Simulation summary

| Compound | Symmetry | Functional | Result |
|---|---|---|---|
| monoclinic FeMo$_2$Ti$_8$ | C2/m | r²SCAN | mean Ti Bader volume 12.8 Å³; mean Mo Bader volume 26.5 Å³; mean Fe Bader volume 23.2 Å³ |
| orthorhombic AlAg$_2$ | Pnma | r²SCAN | mean Ag Bader volume 18.8 Å³; mean Al Bader volume 11.7 Å³ |
| tetragonal Zn$_2$Co$_5$GeB$_2$ | P4/mbm | r²SCAN | mean Co Bader volume 10.6 Å³; mean Zn Bader volume 10.4 Å³; mean Ge Bader volume 12.7 Å³; mean B Bader volume 7.2 Å³ |
| monoclinic Al$_3$Cr$_4$W$_2$C$_3$ | C2/c | r²SCAN | mean W Bader volume 17.0 Å³; mean Cr Bader volume 11.0 Å³; mean Al Bader volume 12.3 Å³; mean C Bader volume 9.4 Å³ |